{"compound": "orthorhombic CsNiHfF7", "space_group": "Cmcm", "method": "PBE+U", "a-axis length [angstrom]": 6.536, "length of lattice vector b [angstrom]": 11.63, "unit-cell edge length c [angstrom]": 8.160}
{"compound": "orthorhombic SnGeO4", "space_group": "Pnc2", "method": "DFT (r2SCAN)", "a-axis length [angstrom]": 5.007, "length of lattice vector b [angstrom]": 4.558, "unit-cell edge length c [angstrom]": 5.541, "density ρ [g/cm³]": 6.705, "mean nearest-neighbour distance [angstrom]": 1.894}
{"compound": "trigonal Hf5TiN6", "space_group": "P-3m1", "method": "DFT (PBE)", "a-axis length [angstrom]": 3.187, "unit-cell edge length c [angstrom]": 15.54, "density ρ [g/cm³]": 12.44, "mean nearest-neighbour distance [angstrom]": 2.243}
{"compound": "tetragonal Ba2BiTaO6", "space_group": "P4/mmm", "system": "under an applied pressure of 4 GPa", "method": "DFT (PBE)", "a-axis length [angstrom]": 4.279, "unit-cell edge length c [angstrom]": 8.595, "density ρ [g/cm³]": 8.025, "mean nearest-neighbour distance [angstrom]": 2.251, "shortest O–X distance (X in the first shell) [angstrom]": 1.928, "longest O bond length in the first coordination shell [angstrom]": 2.140}
{"compound": "monoclinic Zn4Te3S", "space_group": "Cm", "system": "uniaxial [010] strain of +2%", "method": "DFT (PBEsol)", "a-axis length [angstrom]": 15.37, "length of lattice vector b [angstrom]": 4.251, "unit-cell edge length c [angstrom]": 7.137, "density ρ [g/cm³]": 5.431, "mean nearest-neighbour distance [angstrom]": 2.484, "shortest S–X distance (X in the first shell) [angstrom]": 2.364}
{"compound": "monoclinic Pb3ZrTi2O9", "space_group": "Pm", "system": "(001)-plane biaxial strain: +0.75%", "method": "DFT (PBEsol)", "a-axis length [angstrom]": 5.831, "length of lattice vector b [angstrom]": 3.992, "unit-cell edge length c [angstrom]": 8.885, "density ρ [g/cm³]": 7.944, "mean nearest-neighbour distance [angstrom]": 2.017, "shortest Pb–X distance (X in the first shell) [angstrom]": 2.408}
{"compound": "rhombohedral Al5BN6", "space_group": "R3", "system": "(0001)-plane biaxial strain: +0.5%", "method": "DFT (PBEsol)", "a-axis length [angstrom]": 5.270, "unit-cell edge length c [angstrom]": 14.47, "density ρ [g/cm³]": 3.287, "mean nearest-neighbour distance [angstrom]": 1.764, "shortest Al–X distance (X in the first shell) [angstrom]": 1.832, "longest Al bond length in the first coordination shell [angstrom]": 1.949}
{"compound": "monoclinic TaMoS4", "space_group": "Pm", "method": "PBE+D3(BJ)", "a-axis length [angstrom]": 5.614, "length of lattice vector b [angstrom]": 3.234, "unit-cell edge length c [angstrom]": 6.164, "density ρ [g/cm³]": 6.314, "mean nearest-neighbour distance [angstrom]": 2.421, "angle between the a and c axes of the conventional cell [deg]": 107.8}
{"compound": "orthorhombic ScInN2", "space_group": "Pmm2", "system": "(001)-plane biaxial strain: -1.5%", "method": "DFT (PBEsol)", "a-axis length [angstrom]": 3.189, "length of lattice vector b [angstrom]": 4.517, "unit-cell edge length c [angstrom]": 9.718, "density ρ [g/cm³]": 6.683, "mean nearest-neighbour distance [angstrom]": 2.235, "shortest N–X distance (X in the first shell) [angstrom]": 2.190}
{"compound": "Ba2SrTi3O9", "space_group": "P3m1", "system": "-1% uniaxial strain along [1-100]", "method": "DFT (PBE)", "a-axis length [angstrom]": 5.660, "unit-cell edge length c [angstrom]": 7.018, "density ρ [g/cm³]": 5.499, "mean nearest-neighbour distance [angstrom]": 2.053, "shortest Ti–X distance (X in the first shell) [angstrom]": 1.860, "longest Ti bond length in the first coordination shell [angstrom]": 1.937}
{"compound": "monoclinic TaW5N6", "space_group": "Pm", "system": "(001)-plane biaxial strain: +1.6%", "method": "DFT (r2SCAN)", "a-axis length [angstrom]": 5.862, "length of lattice vector b [angstrom]": 2.917, "unit-cell edge length c [angstrom]": 7.517, "density ρ [g/cm³]": 15.56, "mean nearest-neighbour distance [angstrom]": 2.172, "shortest W–X distance (X in the first shell) [angstrom]": 2.152}
{"compound": "HfTa4C5", "space_group": "R-3m", "system": "-0.5% biaxial strain in the (0001) plane", "method": "DFT (PBEsol)", "a-axis length [angstrom]": 3.146, "unit-cell edge length c [angstrom]": 38.83, "density ρ [g/cm³]": 14.40, "mean nearest-neighbour distance [angstrom]": 2.223, "shortest C–X distance (X in the first shell) [angstrom]": 2.213, "longest C bond length in the first coordination shell [angstrom]": 2.273}